formula; system; functional; remark; log10(rate/s⁻¹) per free site from the gas at 1 Torr, 100 °C; log10(rate/s⁻¹) per free site from the gas at 1 Torr, 200 °C; log10(rate/s⁻¹) per free site from the gas at 1 Torr, 300 °C; log10(rate/s⁻¹) per free site from the gas at 1 Torr, 400 °C; log10(k/s⁻¹) from the adsorbed state at 100 °C; log10(k/s⁻¹) from the adsorbed state at 200 °C
α-cristobalite SiO2(101) with 4.9 Q3 silanols (single Si-OH) per nm²; reaction O-H* + SbCl3 → O-SbCl2* + HCl (first ligand exchange), lateral cell area of 1.63 nm²; transition-state theory on ωB97M-V//r2SCAN+rVV10; "r2SCAN+rVV10 missed its lab check on barriers; the products lie above the transition state"; 0.0; 0.1; 0.1; 0.2; 3.3; 5.1